Computed values

[GFN1-xTB (tight binding)] WMo2S6, 2D form, under an in-plane biaxial strain of +2.4%: energy relative to the unstrained cell = 12.40 meV/atom, mean in-plane stress, positive in tension = 2.590 N/m
[DFT-PBE] KBa4Sb3O (space group I4/mcm), (010) biaxial strain, ε_∥ = -2.25%, ε_⊥ = 0: energy relative to the unstrained cell = 7.589 meV/atom, mean in-plane stress, positive in tension = -1.537 GPa
[PBE+D3(BJ)] Bi3Te2Se (space group P3m1), under biaxial strain of +1% in the (0001) plane: energy relative to the unstrained cell = 1.341 meV/atom, mean in-plane stress, positive in tension = 0.662 GPa
[PET-OMat-S (machine-learned potential)] hafnium titanate (space group C2), under biaxial strain of -1% in the (001) plane: energy relative to the unstrained cell = 1.679 meV/atom, mean in-plane stress, positive in tension = -2.100 GPa
[DFT-r2SCAN] Sr4ZrTi3O12 (space group Pmmm), under biaxial strain of +1% in the (010) plane: energy relative to the unstrained cell = 2.575 meV/atom, mean in-plane stress, positive in tension = 3.515 GPa
[DFT (LDA)] Ga2SiTe (space group P3m1), (0001) biaxial strain, ε_∥ = +2%, ε_⊥ = 0: energy relative to the unstrained cell = 9.127 meV/atom, mean in-plane stress, positive in tension = 2.756 GPa
[DFT (LDA)] SiGe (space group P3m1), under biaxial strain of +3% in the (11-20) plane: energy relative to the unstrained cell = 21.17 meV/atom, mean in-plane stress, positive in tension = 5.123 GPa
[DFT-r2SCAN] Si2GeSn (space group P-4m2), (110) biaxial strain, ε_∥ = +1%, ε_⊥ = 0: energy relative to the unstrained cell = 2.355 meV/atom, mean in-plane stress, positive in tension = 1.625 GPa
[DFT-PBEsol] Sr2TiSnO6 (space group I4/m), +0.8% uniaxial strain along [001]: energy relative to the unstrained cell = 0.571 meV/atom, uniaxial stress, positive in tension = 1.933 GPa
[PET-OMat-S (machine-learned potential)] Ba6In5N (space group R-3c), under biaxial strain of -3.6% in the (11-20) plane: energy relative to the unstrained cell = 14.46 meV/atom, mean in-plane stress, positive in tension = -1.770 GPa
[Stillinger-Weber (force field)] CdZnS2 (space group P-4m2), ε_[110] = +2%, uniaxial: energy relative to the unstrained cell = 2.075 meV/atom, uniaxial stress, positive in tension = 1.510 GPa
[DFT (LDA)] tungsten disulfide (space group P63/mmc), [1-100] axis strained by +4.5%, remaining dimensions unchanged: energy relative to the unstrained cell = 26.16 meV/atom, uniaxial stress, positive in tension = 10.55 GPa
[GFN1-xTB (tight binding)] 2H-tungsten diselenide (space group P63/mmc), [0001] axis strained by -3.6%, remaining dimensions unchanged: energy relative to the unstrained cell = 7.509 meV/atom, uniaxial stress, positive in tension = -4.057 GPa
[PET-MAD-S 1.6+D3(BJ) (machine-learned potential)] platinum disulfide, 2D form, under an in-plane biaxial strain of +2.4%: energy relative to the unstrained cell = 13.52 meV/atom, mean in-plane stress, positive in tension = 2.465 N/m
[r2SCAN+D3(BJ)] NaCdSb (space group Pnma), under biaxial strain of -2.4% in the (100) plane: energy relative to the unstrained cell = 9.524 meV/atom, mean in-plane stress, positive in tension = -2.538 GPa
[PET-OMat-S (machine-learned potential)] FeCo2NiB2 (space group Cm), under biaxial strain of +1% in the (010) plane: energy relative to the unstrained cell = 2.297 meV/atom, mean in-plane stress, positive in tension = 4.091 GPa
[PET-OMat-S (machine-learned potential)] yttrium nickel borocarbide (space group I4/mmm), under biaxial strain of +1% in the (001) plane: energy relative to the unstrained cell = 1.701 meV/atom, mean in-plane stress, positive in tension = 2.365 GPa
[DFT-PBEsol] rutile TiO2 (space group P42/mnm), +0.75% biaxial strain in the (001) plane: energy relative to the unstrained cell = 1.085 meV/atom, mean in-plane stress, positive in tension = 2.696 GPa
[PBE+D3(BJ)] Cu2CdSnO4 (space group C2/m), under biaxial strain of +1% in the (001) plane: energy relative to the unstrained cell = 1.834 meV/atom, mean in-plane stress, positive in tension = 2.017 GPa
[DFT-PBEsol] Cs2PtC2 (space group P-3m1), ε_[0001] = +4.5%, uniaxial: energy relative to the unstrained cell = 43.44 meV/atom, uniaxial stress, positive in tension = 10.23 GPa
[DFT-PBEsol] K2AgGaCl6 (space group Fm-3m), -1.5% biaxial strain in the (111) plane, other dimensions held: energy relative to the unstrained cell = 4.190 meV/atom, mean in-plane stress, positive in tension = -1.318 GPa
[PET-OMAD-S (machine-learned potential)] TiSi (space group Cmmm), +3% biaxial strain in the (001) plane: energy relative to the unstrained cell = 16.13 meV/atom, mean in-plane stress, positive in tension = 5.649 GPa
[PET-OMat-S (machine-learned potential)] BiCoS3 (space group P4mm), ε_[001] = +1%, uniaxial (remark: doubtful: it relaxed to a cell whose proportions differ from the given one's by over 8%): energy relative to the unstrained cell = 0.236 meV/atom, uniaxial stress, positive in tension = 0.326 GPa
[GFN1-xTB (tight binding)] Ti2TaVC4 (space group C2/m), under biaxial strain of -1.5% in the (001) plane: energy relative to the unstrained cell = 7.994 meV/atom, mean in-plane stress, positive in tension = -10.53 GPa
[DFT-PBEsol] SnSi2O6 (space group C2), under biaxial strain of +0.8% in the (001) plane: energy relative to the unstrained cell = 0.061 meV/atom, mean in-plane stress, positive in tension = 0.432 GPa
[DFT-r2SCAN] LuSc2N3 (space group Immm), ε_[001] = +0.8%, uniaxial: energy relative to the unstrained cell = 0.791 meV/atom, uniaxial stress, positive in tension = 3.028 GPa
[PET-OMat-S+D3(BJ) (machine-learned potential)] GeSi3O8 (space group C2), -0.75% biaxial strain in the (001) plane: energy relative to the unstrained cell = 0.306 meV/atom, mean in-plane stress, positive in tension = -0.483 GPa
[DFT-PBE] TaNbO5 (space group Pm), under biaxial strain of +2% in the (010) plane: energy relative to the unstrained cell = 14.59 meV/atom, mean in-plane stress, positive in tension = 7.612 GPa
[DFT-PBE] zinc silicon nitride (space group P3m1), under biaxial strain of +3% in the (11-20) plane: energy relative to the unstrained cell = 19.59 meV/atom, mean in-plane stress, positive in tension = 9.316 GPa
[SevenNet-0 (machine-learned potential)] Ta2W2CN3 (space group Imm2), ε_[100] = +2.4%, uniaxial: energy relative to the unstrained cell = 6.628 meV/atom, uniaxial stress, positive in tension = 8.057 GPa
[PET-MAD-S 1.6 (machine-learned potential)] high quartz (silica), (0001) biaxial strain, ε_∥ = +2%, ε_⊥ = 0: energy relative to the unstrained cell = 9.457 meV/atom, mean in-plane stress, positive in tension = 5.419 GPa
[DFT-PBEsol] ZrO2 (space group P42/nmc), +2.4% uniaxial strain along [110]: energy relative to the unstrained cell = 7.981 meV/atom, uniaxial stress, positive in tension = 9.907 GPa